Calculated properties

Li2Ge2O5 (Imm2, no. 44) / r2SCAN / ΔE_f -2.0 eV/atom